Calculated properties

| crystal | symmetry | system | functional | remark | result |
|---|---|---|---|---|---|
| α-Al2O3(0001) hydroxylated to 15.3 bridging OH/nm² | - | reaction O-H* + BF3 → O-BF2* + HF (first ligand exchange), lateral cell size 1.37 nm² | r2SCAN+rVV10 | - | vacuum-aligned highest occupied eigenvalue of the initial slab -5.57 eV; position of the initial slab's lowest empty electronic state relative to E_vac -0.59 eV; energy of the slab's highest occupied state with respect to vacuum after reaction and desorption of any gaseous byproduct -6.03 eV; slab LUMO energy relative to vacuum after the reaction step (any gaseous product removed) -0.81 eV |
| iridium thermal ALD on the Ir(111) surface by alternating Ir(acac)(CO)2 and HCHO pulses | - | doses: 10 Pa for 2 s then 100 Pa for 10 s, with 5 s purges, acac: acetylacetonate | a mean-field microkinetic model on r2SCAN+rVV10//rev-vdW-DF2 (worse than guessing on published processes) | this model missed its lab check; the model has no sink for the precursor's carbon, so any that stays limits growth; no growth of Ir, with solid C favoured; that may be false, as this functional puts deposition too far uphill | net number of Ir atoms deposited per unit area per cycle at 200 °C 0.041 atoms/nm² |
| corundum-type gallium sesquioxide | - | Ni_Ga center, defect charge -1, spin moment 2 μ_B, concentration 1·10²⁰ cm⁻³, neglecting scattering by free electrons and holes | r2SCAN + T-matrix and Boltzmann transport | this method missed its lab check on dopants that give free carriers; the defect's scattering is probably a little low; leaves out scattering by the defect's spin or reorientation | average inverse relaxation time for phonon-defect scattering at 1.5 THz 0.070 ns⁻¹; average inverse relaxation time for phonon-defect scattering at 2 THz 0.26 ns⁻¹; average inverse relaxation time for phonon-defect scattering at 3 THz 2.2 ns⁻¹; average inverse relaxation time for phonon-defect scattering at 4 THz 15 ns⁻¹; average inverse relaxation time for phonon-defect scattering at 6 THz 19 ns⁻¹; average inverse relaxation time for phonon-defect scattering at 8 THz 15 ns⁻¹ |
| Si (elemental silicon) | - | S_Si-N_Si associate, spin state with total moment 0 μB for defect charge +1 and 1 μB for defect charge 0 | HISS | depends on the cell's size; such values missed their lab check | vertical absorption energy for exciting an electron from the defect at charge 0 to the conduction band 0.08 eV; photon energy of vertical emission on hole capture at charge 0, if radiative 1.34 eV; optical ionization energy (vertical) for hole detrapping from charge +1 1.38 eV |
| the product complex of the gas-phase silylation Co(acac)2 + SiH2Cl2 → Co(SiHCl2)(acac) + Hacac | - | quartet; Hacac: acetylacetone (enol), acac: acetylacetonate | ωB97X-D3(BJ) | - | entropy relative to the separated reactants at 298 K and 1 bar -150.7 J/(mol K); Hirshfeld charge of the first reactant fragment 0.17 e; net unpaired spin population on the atoms from the first reactant 2.90 |
| a shorted capacitor of wurtzite Al0.67Sc0.33N (0001) between Mo(110) electrodes | - | 8 cation planes thick, ordered alloy with zigzag chains of the rarer cation, bcc Mo strained to fit the film, single domain, with 1/3 O added for each outermost cation at its top interface | r2SCAN+rVV10 | not checked against measurements; an interface reacted | difference in average electron barrier height of the two interfaces (polarization up minus down) -0.29 eV; E_up − E_down per unit area -0.67 J/m^2; top electrode (TE) bias at which neither polarisation direction is energetically favoured (first-order approximation) 0.31 V |
| interstitially incorporated Zn in amorphous ZrSiO4 | - | cell average, taking the minimum-energy configuration from each cell | DD-PBE0 on r2SCAN geometries | not checked against measurements; a learned potential made the glass | (2+/0) thermodynamic transition level above the valence band edge 4.87 eV |
| 4-atom niobium nucleus on the clean TaC(100) surface | - | most favorable adsorption geometry found, cluster unreacted with the surface | DFT-PBEsol | the same calculation in r2SCAN+rVV10 missed its lab check; the program warned about an electronic state | E_b/n relative to isolated gas-phase atoms (positive = bound) 6.78 eV |
| amorphous In2O3 | - | O atom (bonded to 4 In; 3.54 Å from the defect) at an O vacancy with one H 2.8 Å away (charge -1; as H on metal; the missing O was bonded to 4 In; the metals nearest to the vacant site are In at 1.8 Å, In at 2.1 Å, In at 2.1 Å, In at 2.6 Å and In at 3.7 Å) | DFT (r2SCAN) | not checked against measurements; a learned potential made the glass; it may ionize in a larger cell; metals trap two of the electrons, and in HSE06 such forms are almost never as stable as charge +1; without the cell's charged background, about 0.2 eV higher per unit of positive charge; with the core hole its sign may differ | initial-state O 1s core-level binding energy shift relative to the O average in the defect-free film 0.18 eV; ΔE_B(O 1s, initial state) with respect to the same site in the defect-free cell 0.06 eV |
| crystalline LaCl3 | P63/m | etch reaction LaCl3(s) + 2 HNMe2(g) → LaCl(NMe2)2(g) + 2 HCl(g) | RPBE//r2SCAN+rVV10 | only r2SCAN+rVV10 has a lab check's verdict | overall reaction energy, normalized per atom removed 4.24 eV |
| N2* on Cl-precovered Ru(0001), 5.9 Cl nm⁻² | - | lateral cell area: 1.02 nm² | rev-vdW-DF2 | - | smallest bond length between N of the adsorbate and Ru of the surface 1.98 Å; d(N–N) in the adsorbate 1.12 Å |
| SiCl3N(C(CH3)(NCH3))(CH3) on Ni/Si-terminated NiSi (010) in the b < a < c axis setting | - | - | r2SCAN+rVV10//rev-vdW-DF2 | the same calculation in rev-vdW-DF2 missed its lab check; a lower, chelated state may have been missed | surface binding energy of the adsorbate, E_b (negative if bound) -2.00 eV; formation energy against CH4(g), NH3(g), SiH4(g), HCl(g) and H2(g) -0.07 eV |
| w-AlN(0001) parallel-plate capacitor (WSi2(110) plates, shorted, V = 0) | - | 8 cation planes thick, tetragonal WSi2 strained to fit the film, abrupt single-domain model, polarized from bottom to top, with one N vacancy in the outermost layer at the bottom interface, one per 75 Å², neutral cell, planes counted from the interface that the polarization points away from | r2SCAN+rVV10 | not checked against measurements; an electrode reconstructed | LDOS at E_F (cation plane 7) 0.0046 per eV per cation; LDOS at E_F (cation plane 8) 0.016 per eV per cation |
| amorphous indium gallium zinc oxide with an atomic ratio of In:Ga:Zn = 1:3:6 | - | Ga atom (bonded to 4 O; 3.74 Å from the defect) at an O vacancy holding one H (charge +1; as H on metal; the missing O was bonded to 2 Ga and 2 Zn; nearest metals Zn at 1.8 Å, Ga at 1.9 Å, Ga at 2.4 Å, Zn at 2.4 Å and Ga at 3.5 Å) | HSE06 on r2SCAN geometries | such values missed their lab check; a learned potential made the glass | gallium-71 quadrupolar coupling C_Q 17.9 MHz |
| zinc-blende CdTe | F-43m | Sn on Cd's site, in its lowest form at each charge | hybrid DFT (HSE06) | not checked against measurements | V_rel (q = 0) 20.5 Å^3; strain derivative of the formation energy in charge state 0 under tensile biaxial strain in the (001) plane -36 meV/%; strain derivative of the defect formation energy under uniaxial tension along [110], charge state 0 -18 meV/% |
| bare monoclinic HfO2(001) | - | C atom (in C4H10Al; bonded to 3 H and C; one of 2 alike) of reacted AlEt3 (split into C4H10Al (on Hf and O) and C2H5 (on Hf)), coverage 0.95 per nm² | PBEsol ΔSCF on r2SCAN+rVV10 geometries | not checked against measurements; the surface is metastable, as it has a lower form; other products may be lower | C 1s binding energy shift relative to C bonded to 3 H and C in gas-phase AlEt3 -0.61 eV |
| parallel-stacked bilayer CdI2 in the AbC BcA configuration | - | registry given bottom first, anions in caps | DFT (LDA) | not checked against measurements | valence band maximum with respect to the top-surface vacuum level -6.288 eV; conduction band minimum relative to the top vacuum level -4.244 eV |
| gaseous GaC6H16NO, the monomer of Ga2(C2H6NO)2(Et)4 (C2H6NO has SMILES NCC[O-]) | - | from the P21/c structure with 2 formula units per primitive unit cell, hypothetical, modelled on the Al analogue's crystal packing | rev-vdW-DF2 | - | dipole moment 4.41 D; lowest ω_harm 39 cm-1 |
| interstitially incorporated Sb in amorphous Ta4N5 | - | inserted into the largest voids, then relaxed, average over sites | PBEsol on r2SCAN geometries | the same calculation in r2SCAN missed its lab check; a learned potential made the glass; single hops understate the barrier to diffusion | lowest hopping barrier (single jump) 2.58 eV |
| zinc-blende Si0.5Ge0.5 | - | F_i-Sb_Si associate, an ordered alloy, charge 0, Cs symmetry, local vibrational mode: the 2nd highest of 5 found about its light atoms, mostly of atoms other than the defect's F | HSE06 at r2SCAN's lattice | the defect has a further local mode, which wasn't calculated | vibrational wavenumber in the harmonic approximation using a cell with 64 sites and a single k point 434 cm-1 |
| amorphous indium gallium zinc oxide with an atomic ratio of In:Ga:Zn = 3:2:1 | - | O atom (bonded to 1 Ga and 2 Zn; to 1 Ga and 3 Zn without the defect; 2.61 Å from the defect) at interstitial H (charge -1; as H on metal; nearest metals Zn at 1.6 Å, In at 1.9 Å, In at 2.8 Å, Ga at 3.1 Å and In at 3.4 Å) | DFT (r2SCAN) | such values missed their lab check; a learned potential made the glass; usually not the lowest form at this charge; includes a lasting rearrangement of the glass | ¹⁷O quadrupolar coupling constant C_Q 4.00 MHz; electric field gradient asymmetry parameter 0.79 |
| amorphous indium zinc oxide with an atomic In:Zn ratio of 1:1 | - | O atom (neighbours Zn at 1.94 Å (which has 3 O), Zn at 2.00 Å (4 O), In at 2.21 Å (6 O), In at 2.25 Å (6 O); 2.89 Å from the defect) at an O vacancy holding two H (charge 0; as two H on metals; the missing O was bonded to 3 In; nearest metals In at 1.9 Å, In at 2.3 Å, In at 2.4 Å, Zn at 3.2 Å and Zn at 3.3 Å) | DFT (r2SCAN) | not checked against measurements; a learned potential made the glass; includes a lasting rearrangement of the glass; with the core hole its sign may differ | initial-state O 1s core-level binding energy shift relative to the O average in the defect-free film -0.07 eV; ΔE_B(O 1s, initial state) with respect to the same site in the defect-free cell -0.55 eV |
| Cr at the Σ13 (510) symmetric tilt grain boundary about [001] in bcc Mo | - | Mo substitutional site, 1.3 Å off the boundary plane, 1 solute/0.76 nm² | DFT (r2SCAN) | this method missed its lab check | segregation energy from substitutional solution in bulk molybdenum (negative when the solute is bound) -0.48 eV |
| fluorinated wurtzite ZnO(10-10) (F coverage 11.9 nm⁻²) | - | C atom (bonded to 2 H, C and S) of intact adsorbed EtSH, surface coverage 0.75 nm⁻² | r2SCAN+rVV10 | the surface is metastable, as it has a lower form; a bond of the surface opens | bond distance R(C–H) 1.09 Å; carbon–carbon bond length 1.51 Å; bond distance R(C–S) 1.84 Å; height h above the top non-H atom of the adsorbate-free slab 1.5 Å |
| Rh/o-Hf0.5Zr0.5O2/Rh stack in short circuit ((001)-oriented Pca2_1 film, (110)-oriented metal) | - | ferroelectric: ordered alloy, 8 cation layers, single domain, electrodes: FCC Rh strained to the ferroelectric, interfaces: abrupt, polarization reference: cubic fluorite | LDA on r2SCAN+rVV10 geometries | the same calculation in r2SCAN+rVV10 missed its lab check; includes any change in the interface's bonding | n-type SBH difference between polarization states (away from minus toward the electrode) -0.39 eV |
| the reaction CH3OH* → CH2OH* + H* on Al/Ru-terminated RuAl(110) | - | - | harmonic transition-state theory on rev-vdW-DF2 | this method missed its lab check on barriers | base-10 logarithm of the forward reaction rate constant in s⁻¹ at 200 °C 6.6; base-10 logarithm of the forward reaction rate constant in s⁻¹ at 300 °C 7.5; base-10 logarithm of the forward reaction rate constant in s⁻¹ at 400 °C 8.2; 300 °C reverse rate constant per site at unit coverages, log10(k/s⁻¹) 5.0; reactive sticking coefficient at 300 °C (log10) -2.9 |
| one S atom on freestanding h-BN monolayer with a 4-atom nanopore (one N and its 3 nearest neighbours missing) | - | - | HSE06-D3(BJ) on r2SCAN+rVV10 geometries | barely checked against measurements; bonds of the sheet break open | deepest-site energy with respect to the adsorbed atom on the undefected layer -5.99 eV |
| free-standing (-111) slab of monoclinic (P21/c) ZrO2 with 6 cation layers | - | clean surfaces, 1 Zn substituting for Zr and 1 O vacancy per 44 Å² cell, dopants in the subsurface (second) cation layer | LDA on r2SCAN+rVV10 geometries | the same calculation in r2SCAN+rVV10 missed its lab check | E_seg relative to the middle of the film (negative means favorable) -0.605 eV per Zn |
| cubic scandium sesquioxide | - | V_Sc-Mg_Sc associate, at the energy minimum of the migration path | hybrid DFT (HSE06) | the pair may not be bound; a rival form or path lies close; not checked against measurements | lowest principal elastic dipole moment at charge -4 and E_F = E_v (positive sign: defect expands the lattice) 10.7 eV; median eigenvalue of P_ij for q = -4 and E_F = E_v (positive = lattice expansion) 11.7 eV; largest principal value of the elastic dipole tensor in charge state -4 with the Fermi level at the VBM (positive for lattice expansion) 19.1 eV |
| one adsorbed Ni atom on an Au(100) substrate | - | - | r2SCAN+rVV10 | - | d_TS(ad–Au), shortest, lowest-barrier hop 2.43 Å; transition-state height above the clean surface's topmost atom, for the lowest-barrier hop 1.80 Å; net Bader charge at the saddle point of the lowest-energy hopping path 0.40 e; magnitude of the adatom's Hirshfeld spin moment at the transition state of the lowest-barrier hop 1.23 μB |
| Si dangling bond (backed by two N and one O) with added S near the interface of SiO2 on Si3N4 | - | in the amorphous Si3N4, 0.7 Å away from interface 2 | HISS | one site in one model; shallow levels aren't counted; a lower structure may be missing; the passivant also bonds to other atoms; a nearby site is lower; a lower state of another sort isn't counted | stable defect charge at E_F − E_V = 0, with E_V that of a-Si3N4 1 e; stable charge state with the Fermi level at the conduction band minimum of a-Si3N4 -1 e |
| bilayer of WSiGeN4 (N-Ge-N-W-N-Si-N from the bottom) on WSi2N4 with its upper layer shifted 1/6 of the cell's long diagonal from AbBcBbA AcCbCcA stacking | - | sites lettered from the bottom, anions in capitals, strained to a common lattice, AbBcBbA BaAcAaB is at 1/3 | r2SCAN+rVV10 | not checked against measurements | E − E(AbBcBbA BaAcAaB) 55.60 meV per unit cell; d_int (distance between the layers' facing atomic planes) 3.173 Å; electrostatic potential of the top vacuum region relative to the bottom one 556.7 mV |